DFT results

Task: estimate the HSE06 with spin–orbit coupling result for hole transport in η-Ta<sub>2</sub>N<sub>3</sub>.
Answer: maximum power factor divided by relaxation time at 300 K 0.62 ×10¹⁰ W/(m K² s), maximum power factor divided by relaxation time at 600 K 2.1 ×10¹⁰ W/(m K² s) and maximum power factor divided by relaxation time at 900 K 4.5 ×10¹⁰ W/(m K² s)

Task: estimate the r²SCAN result for RbVO2(SO4) [P212121].
Answer: elastic tensor component C<sub>11</sub> 55.6 GPa, elastic tensor component C<sub>12</sub> 19.4 GPa, elastic tensor component C<sub>13</sub> 23.4 GPa, elastic tensor component C<sub>22</sub> 29.7 GPa, elastic tensor component C<sub>23</sub> 24.3 GPa and elastic tensor component C<sub>33</sub> 32.6 GPa

Q: What does r²SCAN give for calcium hexaaluminate (CaAl<sub>12</sub>O<sub>19</sub>) [P6<sub>3</sub>mc, No. 186] (remark: without LO-TO splitting)?
A: The ω<sub>max</sub>(Γ) is 893 1/cm.

Q: What does r²SCAN give for SrHfWO<sub>6</sub> [P-31c, No. 163] (temperature: 600 K)?
A: The lattice thermal conductivity along the a axis is 2.4 W m⁻¹ K⁻¹, the κ<sub>L</sub> along b is 2.4 W m⁻¹ K⁻¹ and the c-axis lattice thermal conductivity is 1.4 W m⁻¹ K⁻¹.

Q: What does HSE06 with spin–orbit coupling give for Sr<sub>3</sub>GaP<sub>3</sub> [Cmce, No. 64]?
A: The undoped a-axis Seebeck coefficient at 900 K is -336 uV/K, the thermoelectric power of the undoped crystal parallel to the b axis at 900 K is -280 uV/K and the Seebeck coefficient along c at zero doping and T = 900 K is -291 uV/K.

Q: What does r²SCAN give for Ti<sub>3</sub>GaC<sub>2</sub> [P6<sub>3</sub>/mmc, No. 194]?
A: The average linear TEC at T = 1000 K is 8.7 10⁻⁶/K and the average linear TEC at T = 1300 K is 8.9 10⁻⁶/K.

Task: estimate the HSE06 with spin–orbit coupling result for conduction-band electrons in YAlC [Cmcm, No. 63].
Answer: thermoelectric power (TEP) at 300 K with doping of 1e+18 per cubic centimetre -9 uV/K, thermoelectric power (TEP) at 300 K with doping of 1e+19 per cubic centimetre -9 uV/K, thermoelectric power (TEP) at 300 K with doping of 1e+20 per cubic centimetre -8 uV/K and thermoelectric power (TEP) at 300 K with doping of 1e+21 per cubic centimetre -5 uV/K

Q: What does HSE06 with spin–orbit coupling give for conduction-band electrons in TiIrZnAl [F-43m, No. 216]?
A: The maximum power factor divided by relaxation time at 300 K is 17 ×10¹⁰ W/(m K² s), the maximum power factor divided by relaxation time at 600 K is 51 ×10¹⁰ W/(m K² s) and the maximum power factor divided by relaxation time at 900 K is 83 ×10¹⁰ W/(m K² s).